First-principles data

Co3Ni2Ag (P-6m2, No. 187), (11-20) slab, 7.6 Å film | r²SCAN | N(E) within ~0.2 eV of E_F: 0.828 states/eV per atom | spin polarisation of the electronic states near the Fermi level: -63.33 % | maximum atom-resolved spin moment: 2.131 μB
VRu3, (111) film, about 9 Å thick, with Zn for the outermost Ru | MS-B86bl | N(E) within ~0.2 eV of E_F: 0.635 states/eV per atom
Ni3Sb (I4/mmm, No. 139) | DFT-LDA | N(E) within ~0.2 eV of E_F: 0.579 states/eV per atom
Ag2Cu3 (P4/mmm), (101) surface, 8.3 Å film | WC (remark: doubtful) | N(E) within ~0.2 eV of E_F: 0.327 states/eV per atom
Ni8Sb (I4/mmm), (001) surface, 7.2 Å film | GGA-PBEsol | N(E) within ~0.2 eV of E_F: 1.516 states/eV per atom | spin polarisation of the electronic states near the Fermi level: -57.54 % | maximum atom-resolved spin moment: 0.440 μB
Ag5Al, (10-10)-oriented film, about 9 Å thick ({11-20} on the underlying hexagonal axes) | r²SCAN (remark: doubtful) | N(E) within ~0.2 eV of E_F: 0.356 states/eV per atom
MgPd2Ga (Fm-3m, No. 225), (110) slab, 6.5 Å film | BLYP | N(E) within ~0.2 eV of E_F: 0.428 states/eV per atom
ordered AlAs0.5Sb0.5 (R-3m, No. 166), (010) slab, 7.6 Å film | r²SCAN | N(E) within ~0.2 eV of E_F: 0.397 states/eV per atom
MoPt6Ni5 (Immm), (001) surface, 17.1 Å film | GGA-PBEsol | N(E) within ~0.2 eV of E_F: 1.252 states/eV per atom | spin polarisation of the electronic states near the Fermi level: -33.26 % | maximum atom-resolved spin moment: 0.522 μB
Hf2ZnIn (P4/mmm, No. 123), (110) slab, 4.3 Å film | DFT-LDA | N(E) within ~0.2 eV of E_F: 1.674 states/eV per atom
Hf3ZnO (Cmcm, No. 63) | HSE | N(E) within ~0.2 eV of E_F: 0.396 states/eV per atom
K2NbCl6 (P-3m1) | r²SCAN | N(E) within ~0.2 eV of E_F: 1.085 states/eV per atom